{"formula": "C11b-phase MoSi2 bicrystal boundary of symmetric tilt type, with grain boundary plane (114) and rotation axis [1-10]", "xc": "DFT (PBEsol)", "remark": "not checked against measurements", "GB energy [J/m2]": 1.957}
{"formula": "(122) twin boundary in NiSi with the MnP structure", "xc": "RPBE", "remark": "not checked against measurements", "GB energy [J/m2]": 0.869}
{"formula": "the Σ7 (21-30)[0001] symmetric tilt grain boundary in hcp Hf", "xc": "DFT (r2SCAN)", "remark": "this method missed its lab check", "GB energy [J/m2]": 0.731, "excess volume per unit interface area [Å]": 0.06}
{"formula": "asymmetric 35.4° grain boundary (1 -4 1)/(-11 -4 5) (Σ27) in bcc Mo", "xc": "DFT (PBEsol)", "remark": "not checked against measurements", "GB energy [J/m2]": 2.12}
{"formula": "the Σ11 (113)[1-10] symmetric tilt grain boundary in fcc Ag", "xc": "RPBE", "remark": "the same calculation in r2SCAN missed its lab check; sensitive to the k-points", "GB energy [J/m2]": 0.145}
{"formula": "Σ5 (310)[001] symmetric tilt grain boundary in C11b WSi2", "xc": "DFT (r2SCAN)", "remark": "not checked against measurements", "GB energy [J/m2]": 1.528, "excess volume per unit interface area [Å]": 0.27}
{"formula": "Σ25 (534)[11-2] symmetric tilt grain boundary in diamond-cubic Si", "xc": "DFT (r2SCAN)", "remark": "not checked against measurements", "GB energy [J/m2]": 0.846, "interfacial excess volume per unit area [Å]": 0.11}
{"formula": "Σ15 (5-12)[11-2] symmetric tilt grain boundary in fluorite NiSi2", "xc": "DFT (PBEsol)", "remark": "not checked against measurements", "GB energy [J/m2]": 0.989}
{"formula": "the Σ35 (513)[11-2] symmetric tilt grain boundary in fcc Al", "xc": "DFT (r2SCAN)", "remark": "this method missed its lab check", "GB energy [J/m2]": 0.581, "interfacial excess volume per unit area [Å]": 0.38}
{"formula": "Σ9 (114)[1-10] symmetric tilt grain boundary in rock-salt MgO", "xc": "DFT (r2SCAN)", "remark": "not checked against measurements", "GB energy [J/m2]": 2.398, "interfacial excess volume per unit area [Å]": 1.32}
{"formula": "the Σ17 (223)[1-10] symmetric tilt grain boundary in fcc Au", "xc": "DFT (r2SCAN)", "remark": "this method missed its lab check", "GB energy [J/m2]": 0.279, "excess volume per unit interface area [Å]": 0.22}
{"formula": "the Σ53 (6-41)[11-2] symmetric tilt grain boundary in CsCl-type IrAl", "xc": "RPBE", "remark": "not checked against measurements", "GB energy [J/m2]": 1.375}